First-principles data

| compound | case | theory | remark | result |
|---|---|---|---|---|
| gaseous AlCpMe2 | name: (cyclopentadienyl)dimethylaluminium | binary-encounter-Bethe (BEB) theory on Hartree-Fock orbitals with an ωB97M-V threshold | not checked against measurements | total electron-impact ionization cross section at 70 eV 19.7 Å²; total electron-impact ionization cross section at 100 eV 19.0 Å²; total electron-impact ionization cross section at 200 eV 14.8 Å²; total electron-impact ionization cross section at 500 eV 8.54 Å²; total electron-impact ionization cross section at 1000 eV 5.15 Å² |
| amorphous Si3N4 with 4.3 NH2 and 4.3 NH per nm² | reaction N-H* + Ru(EtCp)(dmpd) → N-Ru(EtCp)* + Hdmpd (Ru(EtCp)(dmpd) = (2,4-dimethylpentadienyl)(ethylcyclopentadienyl)ruthenium) at a full inhibitor layer of butanal (bound by butanal → C4H8O*; 0.9 per nm²), 1.16 nm² cell, gas at 10 Pa | transition-state theory on optB88-vdW//r2SCAN+rVV10 | not checked against measurements; its edge-sharing tetrahedra may be unusually reactive; one patch of a glass that a learned potential made; the slab has a lower form; with estimated vibrations | Arrhenius activation energy of desorption of the gaseous product (250 °C) 1.00 eV; log10 of the rate constant of desorption of the gaseous product in s⁻¹ (250 °C) 10.4 |
| orthorhombic (Pca2_1) ZrO2(001) ferroelectric capacitor with Zr-terminated ZrN(111) electrodes at zero bias | abrupt monodomain MFM stack, ferroelectric of 8 cation layers, rs-ZrN strained to its lattice, P with respect to cubic fluorite | r2SCAN+rVV10 | the same calculation in HSE06 missed its lab check; the electrode is strained by up to 6.2%; a band edge is near the Fermi level in r2SCAN+rVV10, so carriers may spill into the film | electron barrier (interface that the polarization points away from) 0.68 eV; electron barrier (interface that the polarization points toward) 0.29 eV; hole barrier (interface that the polarization points away from) 3.73 eV; hole barrier (interface that the polarization points toward) 4.13 eV |
| water-solvated [NbOCl2(OH)(H2O)2] complex | distorted octahedral structure, 2S + 1 = 1 | ωB97M-V/SMD//B3LYP-D4 with no outer waters | - | intrinsic atomic orbital charge on Nb 1.60 e; mean intrinsic atomic orbital charge per Cl ligand -0.49 e; intrinsic atomic orbital charge on the oxo ligand -0.59 e; intrinsic atomic orbital charge on the hydroxide ligand -0.32 e; mean intrinsic atomic orbital charge per water ligand 0.15 e; intrinsic atomic orbital charge on the most positive H 0.443 e |
| gas-phase reaction HN(CH3)2 + SiH(NH2)3 → H2 + Si(NH2)3(N(CH3)2) | second reactant: a molecular model of a hydride on nitride; surface modeled: silicon nitride | ωB97X-D3(BJ) | - | activation entropy at 298 K and 1 bar (from separated reactants, singlet path) -188.0 J/(mol K); zero-point contribution to the activation enthalpy (from separated reactants, singlet path) -6.9 kJ/mol |
| TS2 (aqueous Al–Sb cleavage by OH⁻, Al(OH)2(H2O)-SbH2 cluster model of AlSb) | 3 further explicit waters, etchant at 1 mol/L, hydrolysis; at this point: H transfer | ωB97M-V/SMD//B3LYP-D4 | - | intrinsic atomic orbital charge on the central Al 1.52 e; intrinsic atomic orbital charge on the leaving Sb -0.19 e |
| hydroxylated monoclinic HfO2(-111) surface (2.3 terminal OH/nm², 2.3 bridging OH/nm²) | C atom (in C12H27HfO3; bonded to 3 H and C; one of 9 alike) of the adsorbed product of the step O-H* + Hf(OtBu)4 → O-Hf(OtBu)3* + tBuOH, at a coverage of 0.76/nm² | PBEsol ΔSCF on r2SCAN+rVV10 geometries | not checked against measurements; the product may have lower forms | core-level C 1s binding-energy shift (relative to C bonded to 3 H and C in gaseous Hf(OtBu)4) 0.13 eV |
| breaking of the Si-O bond in a cluster model of SiO2, Si(OSiH3)F2-OSiH3, on reaction with F⁻ in the aqueous phase | 3 extra explicit H2O, [etchant] = 1 M, associative pathway | LC-ωPBE-D3(BJ)/SMD//B3LYP-D4 | this method missed its lab check | Gibbs energy barrier at 25 °C (largest rise from the reactants or any minimum reached first) 51.9 kJ/mol; log10 of the Eyring rate per bond in s⁻¹ (25 °C, 1 mol/L of etchant) 3.7 |
| Pca2_1 ZrO2 (100) slab in vacuum (4 cation layers) | c-axis polarization, substitution of 2 F for one O on both sides of the slab (2 per side, cell area 26 Å²) | r2SCAN on r2SCAN+rVV10 geometries | not checked against measurements | surface energy (mean of both faces, relative to the crystal and free HF and H2O at 0 K) -1.24 J/m2; energy relative to the bulk monoclinic (P21/c) phase and free HF and H2O at 0 K -446.9 meV per cation; energy of the crystal that it was cut from relative to the bulk monoclinic (P21/c) phase 50.0 meV per cation; energy change from the bare film (per O replaced by 2 F, taking up HF and giving off H2O, negative if favorable) -2.509 eV; magnitude of the difference between its faces' vacuum levels 0.00 eV |
| short-circuited Ru(0001)/Hf0.5Zr0.5O2(111)/Ru(0001) capacitor with a polar Pca2_1 film | 6 cation planes thick, ordered alloy, hcp Ru strained to fit the film, abrupt single-domain model, polarization counted from cubic fluorite, with 1/4 O added for each outermost cation at its top interface | PBEsol with a finer k-mesh on r2SCAN+rVV10 geometries | not checked against measurements | energy difference between the polarities (polarized up minus down) -0.32 J/m² |
| Si(111), with one Cl on each top Si atom | recoil ejection of SiCl from the surface, kick along the outward normal to the group SiCl as a whole, which has 3 Si-Si bonds to the surface and whose Si lies 2.06 Å below the highest atom, 1.15 nm² cell at 0 K, one trajectory after a recoil of 8.435 eV | r2SCAN molecular dynamics | - | rise of the SiCl (at 10.17 fs) 0.51 Å; rise of the SiCl (at 21.46 fs) 1.01 Å; rise of the SiCl (at 36.68 fs) 1.56 Å; rise of the SiCl (at 53.64 fs) 2.02 Å; rise of the SiCl (at 78.43 fs) 2.55 Å; rise of the SiCl (at 106.38 fs) 3.03 Å |
| interstitial O in amorphous Ga-Zn oxide (Ga:Zn = 1:1) | at a site where it rests at charge 0 as a peroxide ion, with O bonded to Zn at 1.99 Å, Ga at 2.01 Å, and O bonded to Ga at 1.89 Å, Fermi level at the conduction band minimum, against ½O2 | HSE06 | a learned potential made the glass; not checked against measurements, and a related check on crystals missed; one site in one model | formation energy (charge 0) 1.04 eV |
| wurtzite polymorph of GaN | (0001) film, ε_xx = ε_yy = -1% | r2SCAN+rVV10 | this method missed its lab check | optical permittivity perpendicular to c 5.30; optical permittivity along c 5.55 |
| step from cyclo[C(CH2)CHCHCHCH]* and O* (initial state) to cyclo[C(CH)CHCHCHCH]* and OH* (final state) on the Ir(111) facet | - | r2SCAN+rVV10//rev-vdW-DF2 | the same calculation in rev-vdW-DF2 missed its lab check | activation barrier from the separately adsorbed reactants 1.65 eV |
| gaseous SeOBr | name: bromooxoselenium | ωB97M-V//ωB97X-D3(BJ) | - | Se 4p share of the orbital emptied by vertical ionization 54 %; O 2p share of the orbital emptied by vertical ionization 33 %; Br 4p share of the orbital emptied by vertical ionization 12 %; root-mean-square radius of the orbital emptied by vertical ionization 1.7 Å |
| substitutional chlorine on the selenium sublattice of an unsupported 2H-WSe2 monolayer at 4% tensile biaxial strain | - | r2SCAN+rVV10 | depends on the cell's size; not checked against measurements | formation energy when neutral (from Cl2 gas and solid Se) 0.86 eV |